DFT results

the gas-phase reaction Ge(GeH3)Cl3 → GeCl3 + GeH3 | ωB97M(2)//PBE0-D3(BJ) | bond dissociation enthalpy at 298 K: 286.9 kJ/mol
gas-phase reaction GaF3(CO) → GaF3 + CO | r2SCAN-D4//PBE0-D3(BJ) (remark: this method missed its lab check) | bond dissociation enthalpy at 298 K: 53.5 kJ/mol
the gas-phase reaction Ga(SMe)3 → Ga(SMe)2 + SMe | ωB97M-V//PBE0-D3(BJ) (remark: not checked against measurements) | bond dissociation enthalpy at 298 K: 324.1 kJ/mol | Gibbs energy of reaction at 298 K and 1 bar: 270 kJ/mol | Gibbs energy of reaction at 500 K and 1 bar: 231 kJ/mol | Gibbs energy of reaction at 700 K and 1 bar: 192 kJ/mol
gas-phase reaction CuEt → Cu + Et | ωB97M-V//PBE0-D3(BJ) | bond dissociation enthalpy at 298 K: 217.6 kJ/mol | Gibbs energy of reaction at 298 K and 1 bar: 178 kJ/mol | Gibbs energy of reaction at 500 K and 1 bar: 151 kJ/mol | Gibbs energy of reaction at 700 K and 1 bar: 124 kJ/mol
gas-phase reaction HfCl4(C2H4) → HfCl4 + C2H4 | CCSD(T)//PBE0-D3(BJ) (remark: not checked against measurements) | bond dissociation enthalpy at 298 K: 14.9 kJ/mol
gas-phase reaction Zr(OMe)4(CO) → Zr(OMe)4 + CO | ωB97M-V//PBE0-D3(BJ) (remark: not checked against measurements) | bond dissociation enthalpy at 298 K: 7.8 kJ/mol | Gibbs energy of reaction at 298 K and 1 bar: -23 kJ/mol | Gibbs energy of reaction at 500 K and 1 bar: -46 kJ/mol | Gibbs energy of reaction at 700 K and 1 bar: -69 kJ/mol
gas-phase reaction GaMe2(vinyl) → GaMe2 + vinyl | r2SCAN-D4//PBE0-D3(BJ) (remark: not checked against measurements) | bond dissociation enthalpy at 298 K: 327.4 kJ/mol
gas-phase reaction SnMe3(NH2) → SnMe3 + NH2 | PBE0-D3(BJ) (remark: not checked against measurements) | bond dissociation enthalpy at 298 K: 312.5 kJ/mol | reaction entropy at 298 K and 1 bar: 148 J/(mol K)
gas-phase reaction Si(SiMe3)F3 → SiF3 + SiMe3 | PBE0-D3(BJ) | bond dissociation enthalpy at 298 K: 350.4 kJ/mol | reaction entropy at 298 K and 1 bar: 178 J/(mol K)
gas-phase reaction SiH3(NMe2) → SiH3 + NMe2 | r2SCAN-D4//PBE0-D3(BJ) (remark: not checked against measurements) | bond dissociation enthalpy at 298 K: 338.4 kJ/mol
gas-phase reaction Hf(MeCp)H3 → Hf(MeCp)H2 + H | r2SCAN-D4//PBE0-D3(BJ) (remark: not checked against measurements) | bond dissociation enthalpy at 298 K: 322.1 kJ/mol
gas-phase reaction BHF2 → BHF + F | PBE0-D3(BJ) (remark: not checked against measurements) | bond dissociation enthalpy at 298 K: 702.9 kJ/mol | reaction entropy at 298 K and 1 bar: 142 J/(mol K)
gas-phase reaction Ba(NEt2)2 → Ba(NEt2) + NEt2 | r2SCAN-D4//PBE0-D3(BJ) (remark: not checked against measurements) | bond dissociation enthalpy at 298 K: 250.4 kJ/mol
gas-phase reaction TaCl3(NH2)2 → TaCl3(NH2) + NH2 | ωB97M(2)//PBE0-D3(BJ) (remark: not checked against measurements) | bond dissociation enthalpy at 298 K: 364.9 kJ/mol
gas-phase reaction LaCp2Et → LaCp2 + Et | CCSD(T)//PBE0-D3(BJ) (remark: not checked against measurements; a large T1 diagnostic) | bond dissociation enthalpy at 298 K: 262.8 kJ/mol
gas-phase reaction GaMe3(C2H4) → GaMe3 + C2H4 | ωB97M-V//PBE0-D3(BJ) (remark: this method missed its lab check; a ligand is only loosely held) | bond dissociation enthalpy at 298 K: 23.2 kJ/mol | Gibbs energy of reaction at 298 K and 1 bar: -16 kJ/mol | Gibbs energy of reaction at 500 K and 1 bar: -42 kJ/mol | Gibbs energy of reaction at 700 K and 1 bar: -67 kJ/mol
the gas-phase reaction SnMe3(SiH3) → SnMe2(SiH3) + Me | ωB97M(2)//PBE0-D3(BJ) | bond dissociation enthalpy at 298 K: 290.2 kJ/mol
gas-phase reaction Ti(OMe)4(thf) → Ti(OMe)4 + THF, thf: tetrahydrofuran | CCSD(T)//PBE0-D3(BJ) (remark: not checked against measurements) | bond dissociation enthalpy at 298 K: 52.8 kJ/mol
gas-phase reaction BMe2 → BMe + Me | ωB97M-V//PBE0-D3(BJ) (remark: not checked against measurements) | bond dissociation enthalpy at 298 K: 307.4 kJ/mol | Gibbs energy of reaction at 298 K and 1 bar: 270 kJ/mol | Gibbs energy of reaction at 500 K and 1 bar: 243 kJ/mol | Gibbs energy of reaction at 700 K and 1 bar: 216 kJ/mol
gas-phase reaction PdCl2(cod) → PdCl(cod) + Cl, cod: 1,5-cyclooctadiene | ωB97M(2)//PBE0-D3(BJ) (remark: not checked against measurements) | bond dissociation enthalpy at 298 K: 293.9 kJ/mol
gas-phase reaction Pd(tfac)2 → Pd(tfac) + tfac, tfac: trifluoroacetylacetonato | r2SCAN-D4//PBE0-D3(BJ) (remark: not checked against measurements) | bond dissociation enthalpy at 298 K: 370.6 kJ/mol
the gas-phase reaction GeCl3(OtBu) → GeCl2(OtBu) + Cl | ωB97M(2)//PBE0-D3(BJ) | bond dissociation enthalpy at 298 K: 382.0 kJ/mol
the gas-phase reaction AlH2(SH) → AlH2 + SH | r2SCAN-D4//PBE0-D3(BJ) (remark: not checked against measurements) | bond dissociation enthalpy at 298 K: 394.0 kJ/mol
gas-phase reaction CFCl3 → CCl3 + F | CCSD(T)//PBE0-D3(BJ) | bond dissociation enthalpy at 298 K: 436.0 kJ/mol
gas-phase reaction Se(OEt)2 → Se(OEt) + OEt | r2SCAN-D4//PBE0-D3(BJ) (remark: not checked against measurements) | bond dissociation enthalpy at 298 K: 221.2 kJ/mol
gas-phase reaction Nb(O)H3 → Nb(O)H2 + H | ωB97M-V//PBE0-D3(BJ) (remark: not checked against measurements) | bond dissociation enthalpy at 298 K: 286.4 kJ/mol | Gibbs energy of reaction at 298 K and 1 bar: 249 kJ/mol | Gibbs energy of reaction at 500 K and 1 bar: 223 kJ/mol | Gibbs energy of reaction at 700 K and 1 bar: 196 kJ/mol
gas-phase reaction V(SMe)4 → V(SMe)3 + SMe | r2SCAN-D4//PBE0-D3(BJ) (remark: not checked against measurements) | bond dissociation enthalpy at 298 K: 278.5 kJ/mol
gas-phase reaction GaMe(OH)2 → GaMe(OH) + OH | CCSD(T)//PBE0-D3(BJ) (remark: not checked against measurements) | bond dissociation enthalpy at 298 K: 445.3 kJ/mol
gas-phase reaction CoCp(C4H6) → CoCp + butadiene, C4H6: butadiene | ωB97M(2)//PBE0-D3(BJ) (remark: not checked against measurements; far from the other functionals) | bond dissociation enthalpy at 298 K: 413.7 kJ/mol
gas-phase reaction Zn(tBu)2 → Zn(tBu) + tBu | ωB97M(2)//PBE0-D3(BJ) (remark: the same calculation in ωB97M-V missed its lab check) | bond dissociation enthalpy at 298 K: 245.0 kJ/mol
the gas-phase reaction SnMe4 → SnMe3 + Me | ωB97M-V//PBE0-D3(BJ) | bond dissociation enthalpy at 298 K: 294.4 kJ/mol | Gibbs energy of reaction at 298 K and 1 bar: 245 kJ/mol | Gibbs energy of reaction at 500 K and 1 bar: 210 kJ/mol | Gibbs energy of reaction at 700 K and 1 bar: 176 kJ/mol
gas-phase reaction Zn(CH2SiMe3)Cl → ZnCl + CH2SiMe3 | CCSD(T)//PBE0-D3(BJ) (remark: the same calculation in ωB97M-V missed its lab check) | bond dissociation enthalpy at 298 K: 334.8 kJ/mol